Calculations on monoclinic Sc$_{10}$CsTe$_{12}$ (P2/m) with r2SCAN+rVV10 yield a mass density of 5.13 g/cm³, a decomposition energy (negative if stable) of 21 meV per atom, a cohesion energy of 4.58 eV atom⁻¹ and an electronic DOS g(E$_{F}$) of 0.57 per eV per atom.

Calculations on hexagonal Be$_{2}$Pd$_{3}$Pr (P6/mmm) with r²SCAN yield an enthalpy of formation of -0.68 eV atom⁻¹.

Calculations on the (001) face of monoclinic GeSi$_{2}$O$_{6}$ (C2) with r²SCAN yield an ionization energy of 8.84 eV.

With r2SCAN+rVV10, we obtain for tetragonal Zn$_{9}$Se$_{8}$Cl$_{2}$ (P4$_{2}$/nmc) a bulk elastic modulus of 49 GPa.